First-principles data

With harmonic transition-state theory on r2SCAN+rVV10//rev-vdW-DF2, we obtain for the reaction Ru(MeCp)2* → Ru(cyclo[C(CH2)CHCHCHCH])(MeCp)* + H* on Ru(0001) (remark: the same calculation in rev-vdW-DF2 missed its lab check on barriers) a log10(k_f/s⁻¹) at 200 °C of 10.1, a log10(k_f/s⁻¹) at 300 °C of 10.7, a log10(k_f/s⁻¹) at 400 °C of 11.1, a lg(k_rev/s⁻¹) at 300 °C, site-normalised, unit coverages of -8.5 and a common logarithm of the reaction probability per molecule striking the surface from the gas at 300 °C of 0.0.